Calculated properties

formula; system; functional; remark; result
neutral Ne atom interacting with a neutral Xe atom in vacuum; for the lowest-energy unrestricted determinant found; scalar-relativistic r2SCAN; -; "net number of unpaired spins at a separation of 1.8 Å 0.00; net number of unpaired spins at a separation of 2 Å 0.00; net number of unpaired spins at a separation of 2.2 Å 0.00; net number of unpaired spins at a separation of 2.4 Å 0.00; net number of unpaired spins at a separation of 2.6 Å 0.00; net number of unpaired spins at a separation of 2.8 Å 0.00"
electron-induced fragmentation of gas-phase AgH into H⁺, a neutral silver atom and 2 outgoing electrons; -; CCSD(T)//ωB97X-D3(BJ); not checked against measurements; thermochemical reaction threshold ΔE(0 K) 15.89 eV